Computed values

crystal  case  theory  interatomic distance R(Nb-Cl) of the cleaving bond [Å]  Mayer bond order for the Nb-Cl bond being cleaved  interatomic distance R(H-N) of the cleaving bond [Å]  Mayer bond order for the H-N bond being cleaved  incipient Nb–N bond distance [Å]  forming-bond Nb-N Mayer BO
TS of the protolysis Nb(NH<sub>2</sub>)Cl<sub>4</sub>(g) + NH<sub>3</sub>(g) → Nb(NH<sub>2</sub>)<sub>2</sub>Cl<sub>3</sub>(g) + HCl(g)  on the singlet surface  ωB97X-D3(BJ)  3.23  0.24  1.69  0.11  2.05  0.91